Computed values

* Cs2MnBr6, (111) film, about 12 Å thick (on the ordered crystal's own axes), with Rb for the outermost Cs: HSE06 electron affinity 5.5 eV
* As5 Ga6 P1 (Cm), (010) surface, 6.0 Å film: PBEsol+D3(BJ) electron affinity 4.9 eV
* Hf2TiSiC4 (P3m1), (11-20) surface, 8.5 Å film: vdW-DF3-opt1 electron affinity 3.1 eV
* Au1 Ga1 S2 (Cc), (010) surface, 8.4 Å film: HSE06 electron affinity 3.7 eV